Simulation summary

According to HSE06, the (100) facet of tetragonal GaSc₅Te₄ (I4/m) (slab thickness = 9.1 Å) (remark: doubtful: it includes the strain energy of another functional's geometry) has a γ_surf of 0.87 J/m^2.
According to r²SCAN, monoclinic CaRb₂Se₄Th (P2/m) has an a-axis lattice constant of 7.495 Å, a cell length b of 4.385 Å and a lattice constant c of 8.330 Å.